Calculated properties

| Compound | System | Theory | Remark | Lowest-formation-energy charge state at the VBM of monoclinic HfO2 [e] | Stable charge with the Fermi level at the CBM of monoclinic HfO2 [e] |
|---|---|---|---|---|---|
| an O vacancy near the interface of monoclinic HfO2(001) on amorphous SiO2 | 0.5 Å into the monoclinic HfO2 from interface 2, at a site bonded to 2 Hf + 1 Si | TASK | one site in one model; shallow levels aren't counted; includes a wider rearrangement of the stack | 2 | -2 |